Simulation summary

Hf2NbV5S12 (No. 1), biaxial ε∥ = +3.6%, (001) plane / MACE-MPA-0 (machine-learned potential) / elastic strain energy: 12.61 meV per atom / direction-averaged in-plane stress σip (positive for tension): 2.670 GPa
TiMoGe (No. 25), in the TiNbGe lattice / r2SCAN / density of electronic states g(E) within roughly 0.2 eV on either side of the Fermi level: 0.506 states/eV per atom / ⟨ρλ⟩ (orientational average): 25.12 10⁻¹⁶ Ω m²
PbSn2ZnS4 (Cm) / HSE06 / heat of formation: -0.55 eV per atom
Mg2Hg2ZnS5 (No. 160) / PBEsol / c13: 42.97 GPa / c33: 98.84 GPa / c44: 15.57 GPa / VRH Poisson's ratio: 0.365 / longitudinal sound speed in the polycrystalline material: 4.183 km s⁻¹ / transverse wave speed cT in a polycrystalline solid: 1.930 km s⁻¹
SnGeSeTe (No. 160), 0.5 GPa / DD-r2SCANH / theoretical Eg^dir: 0.623 eV
TlSb2O4Br (No. 123) / LDA / effective mass of electrons: 0.24 m0
BaHfP2O8 (P-3m1), +0.75% biaxial strain in the (0001) plane / r2SCAN (remark: without LO-TO splitting) / highest-frequency Γ mode without LO–TO splitting: 1205 cm⁻¹
TiAlH6 (No. 148), in the CrAlH6 lattice / PBEsol (remark: without LO-TO splitting) / highest-frequency Γ mode without LO–TO splitting: 1796 cm⁻¹
LaCuIn3 (No. 42) / BEEF-vdW / V/N: 25.1 Å³/atom
Ti3Zn2Al (No. 65) / r2SCAN+D3(BJ) / density of electronic states g(E) within roughly 0.2 eV on either side of the Fermi level: 0.903 states/eV per atom
Zr2NiAg (Fm-3m) / OFR2 / heat of formation: -0.08 eV per atom
Ba4SiGeS4Se4 (No. 6), +1.5% uniaxial strain parallel to [010] / HSE06 / theoretical band gap: 3.18 eV
TiRuAl2 (No. 225) / HISS / magnetic moment per atom: 0.09 μB/atom
MgAgCl3 (No. 162) / r2SCAN / effective mass of electrons: 0.48 m0
Ir4CuPd5 (No. 10) / LDA / V/N: 13.7 Å³/atom
InTe (No. 160), biaxial ε∥ = -1.5%, (0001) plane / r2SCAN+D3(BJ) / elastic strain energy: 3.547 meV per atom / direction-averaged in-plane stress σip (positive for tension): -1.065 GPa
Ti4C2GeZn (No. 187) / r2SCAN / V/N: 13.5 Å³/atom
Ba2BiSbO6 (No. 148) / HSE06 / wavenumber of the lowest-lying optical phonon at the Brillouin zone centre (negative if imaginary): 22.48 cm⁻¹
Cd2GaBiO6 (No. 146), in the Cd2AlBiO6 lattice / PBE0+SOC / theoretical band gap: 2.58 eV
HfS (I41md), -3% biaxial strain in the (001) plane / LDA (remark: without LO-TO splitting) / highest-frequency Γ mode without LO–TO splitting: 380 cm⁻¹
BaSrO2 (No. 51) / PBEsol (remark: doubtful: two programs disagree under PBEsol) / theoretical band gap: 2.34 eV
LiAlO2 (No. 122), in the LiGaO2 lattice / r2SCAN / nearest-neighbor distance averaged over all atoms: 1.852 Å / average nearest-neighbor distance at the 4-coordinate Al site: 1.786 Å
Rh2PdSb (No. 139) / r2SCAN / density of electronic states g(E) within roughly 0.2 eV on either side of the Fermi level: 0.926 states/eV per atom / average electron speed at the Fermi level: 3.389 10⁵ m/s / Drude plasma energy ħω_p averaged over directions: 5.115 eV / Drude plasma frequency for light polarized in the basal plane: 4.544 eV / c-axis Drude plasma frequency: 6.098 eV / ⟨ρλ⟩ (orientational average): 9.204 10⁻¹⁶ Ω m²
Ba2LaRuO6 (No. 148), +1.5% biaxial strain in (0001), no Poisson relaxation / r2SCAN+rVV10 (remark: not the ground state) / magnetic moment per atom: 0.30 μB/atom
ScCu4ZnAl2 (No. 123), in the TiCu4ZnAl2 lattice / r2SCAN / nearest-neighbor distance averaged over all atoms: 2.549 Å / average nearest-neighbor distance at the 12-coordinate Sc site: 2.724 Å
LaIr2SiAs (I4mm) / r2SCAN / density of electronic states g(E) within roughly 0.2 eV on either side of the Fermi level: 0.350 states/eV per atom / Drude plasma energy ħω_p averaged over directions: 3.639 eV / Drude plasma frequency for light polarized in the basal plane: 3.153 eV / c-axis Drude plasma frequency: 4.454 eV / ⟨ρλ⟩ (orientational average): 19.84 10⁻¹⁶ Ω m² / in-plane ρλ product: 23.32 10⁻¹⁶ Ω m²
AlPS4 (No. 82) / PBEsol / wavenumber of the lowest-lying optical phonon at the Brillouin zone centre (negative if imaginary): 101.4 cm⁻¹ / one-third of the trace of the high-frequency dielectric tensor: 5.459 / directionally averaged long-wavelength refractive index: 2.337 / ne − no: 0.037
SrLaAg2As2 (No. 164) / HSE06 / c33: 71.80 GPa / c44: 31.26 GPa / VRH Poisson's ratio: 0.270 / longitudinal sound speed in the polycrystalline material: 3.997 km s⁻¹ / transverse wave speed cT in a polycrystalline solid: 2.242 km s⁻¹ / Debye temperature from elastic constants: 255.7 K
Ba2LaTaO6 (No. 148), biaxial ε∥ = -3%, (0001) plane / LDA (VWN) / theoretical Eg^dir: 3.706 eV
Zr2InC (R3m), on the lattice of Nb2InC / HSE06 / density of electronic states g(E) within roughly 0.2 eV on either side of the Fermi level: 0.208 states/eV per atom / average electron speed at the Fermi level: 6.424 10⁵ m/s
MAX-phase Ta2GaC, +1.2% uniaxial strain parallel to [1-100] / OFR2 / density of electronic states g(E) within roughly 0.2 eV on either side of the Fermi level: 0.392 states/eV per atom
AuCu3Zn4 (No. 123), strained +1.5% in shear between [100] and [001] / r2SCAN / wavenumber of the lowest-lying optical phonon at the Brillouin zone centre (negative if imaginary): 77.97 cm⁻¹